DFT results

compound; symmetry; method; calculated band gap [eV]
tetragonal Hf2Mn2Ba4O11; P4_2/mmc, #131; r²SCAN; 0.5